Computed values

Formula	Symmetry	Functional	Result
triarsenic acid	P1	DFT-r2SCAN	theoretical direct band gap 3.63 eV
dioxovanadium(V) chloride	Ima2	r2SCAN+U	atomic volume 16 Å³ per atom
SrP	P-62m	DD-r2SCANH with spin-orbit coupling	theoretical VBM–CBM gap 1.4 eV
Na3Cu2SiP3	C2/m	r2SCAN+rVV10	mass per unit volume 3.41 g/cm^3; cohesive energy of the solid 3.41 eV per atom